Computed values

Q: What does HSE give for BeHgS<sub>2</sub> (space group Pna2<sub>1</sub>)?
A: The calculated E<sub>g</sub> is 2.61 eV.